r2SCAN gives tetragonal ordered Mg<sub>0.75</sub>Zn<sub>0.25</sub>In<sub>3</sub> (P4/mmm, No. 123) an elastic constant C<sub>11</sub> of 59.8 GPa, an elastic constant C<sub>12</sub> of 38.5 GPa, an elastic constant C<sub>13</sub> of 37.0 GPa, an elastic constant C<sub>33</sub> of 63.4 GPa, an elastic constant C<sub>44</sub> of 5.4 GPa and an elastic constant C<sub>66</sub> of 8.5 GPa. r2SCAN+rVV10 predicts that monoclinic La<sub>4</sub>SnBi<sub>2</sub>Se (P2/m, No. 10) has an elastic constant C<sub>11</sub> of 95.3 GPa, an elastic constant C<sub>12</sub> of 29.7 GPa, an elastic constant C<sub>13</sub> of 40.8 GPa, an elastic constant C<sub>22</sub> of 91.4 GPa, an elastic constant C<sub>23</sub> of 43.1 GPa and an elastic constant C<sub>33</sub> of 81.6 GPa. r2SCAN predicts that monoclinic Tm<sub>2</sub>Al<sub>3</sub>Si<sub>2</sub> (C2/m, No. 12) has an elastic constant C<sub>46</sub> of 1.5 GPa. r2SCAN+rVV10 gives monoclinic CsSbS<sub>2</sub> (P2<sub>1</sub>/c, No. 14) an elastic constant C<sub>44</sub> of 13.6 GPa, an elastic constant C<sub>55</sub> of 8.1 GPa, an elastic constant C<sub>66</sub> of 10.6 GPa, an elastic constant C<sub>15</sub> of -6.0 GPa, an elastic constant C<sub>25</sub> of -0.8 GPa and an elastic constant C<sub>35</sub> of 4.3 GPa. r2SCAN predicts that orthorhombic Mg<sub>6</sub>InGa<sub>6</sub> (Immm, No. 71) has an elastic constant C<sub>11</sub> of 67.6 GPa, an elastic constant C<sub>12</sub> of 46.0 GPa, an elastic constant C<sub>13</sub> of 41.8 GPa, an elastic constant C<sub>22</sub> of 69.7 GPa, an elastic constant C<sub>23</sub> of 41.3 GPa and an elastic constant C<sub>33</sub> of 70.9 GPa. r2SCAN+rVV10 predicts that monoclinic Bi<sub>3</sub>AsTe<sub>3</sub> (P2<sub>1</sub>/m, No. 11) has an elastic constant C<sub>44</sub> of 14.6 GPa, an elastic constant C<sub>55</sub> of 12.3 GPa, an elastic constant C<sub>66</sub> of 22.6 GPa, an elastic constant C<sub>15</sub> of -1.2 GPa, an elastic constant C<sub>25</sub> of -0.1 GPa and an elastic constant C<sub>35</sub> of -4.6 GPa. r2SCAN+rVV10 gives triclinic C<sub>5</sub>H<sub>7</sub>CdCl<sub>2</sub>N<sub>3</sub>O<sub>3</sub> (P-1, No. 2) an elastic constant C<sub>45</sub> of 3.0 GPa, an elastic constant C<sub>46</sub> of 0.9 GPa and an elastic constant C<sub>56</sub> of -0.5 GPa. r2SCAN gives tetragonal ordered Hf<sub>0.5</sub>Zr<sub>0.5</sub>O<sub>2</sub> (I4<sub>1</sub>/a, No. 88) an elastic constant C<sub>11</sub> of 488 GPa, an elastic constant C<sub>12</sub> of 135 GPa, an elastic constant C<sub>13</sub> of 65.9 GPa, an elastic constant C<sub>33</sub> of 304 GPa, an elastic constant C<sub>44</sub> of 22.4 GPa and an elastic constant C<sub>66</sub> of 68.0 GPa.